DFT results

crystal	symmetry	system	theory	remark	result
anatase TiO₂	#141	Wᵢ center	r2SCAN with HSE06 band edges	a lower state may be missing; an unsure finite-size correction; a charge may not be stable; such peaks were too low in GaN	photoluminescence peak energy for radiative recombination of a valence-band hole with the defect in charge state +5 1.28 eV
the gas-phase dissociative electron attachment e⁻ + TeCl(SMe) → TeCl⁻ + SMe	-	-	CCSD(T)//ωB97X-D3(BJ)	not checked against measurements	0 K thermochemical threshold energy -0.14 eV
amorphous oxide with a metal composition of In:Ga:Zn = 1:1:2	-	Zn atom (bonded to 5 O at 2.05 to 2.10 Å), non-defective cell, melt-quench realization 6	LAK on r2SCAN geometries	such values missed their lab check; a learned potential made the glass	nuclear quadrupole coupling constant C_Q of ⁶⁷Zn 19.3 MHz
Pca2₁ HfO₂ with Al on 12.5% and Ta on 12.5% of the cation sites	-	stress-free, single Hf₂₄Al₄Ta₄O₆₄ special quasirandom structure, collective polarization reversal through the Pbcm intermediate with oxygen crossing the cation planes	r2SCAN+rVV10	this method missed its lab check; real films switch at far lower fields	intrinsic coercive field from the maximum slope of the switching path, forward 16.0 MV/cm; backward intrinsic coercive field (maximum-slope estimate from the switching path) 17.2 MV/cm